VRh2Pt (space group Ama2, no. 40), (100)-oriented surface, 8.6 Å film by r²SCAN -> work function 5.2 eV